KNaCu2Mo2N4 in P-42m by PET-OMAD-S (machine-learned potential) => enthalpy of mixing ΔH_mix from the P-4m2 end members KCuMoN2 and NaCuMoN2 11.97 meV per atom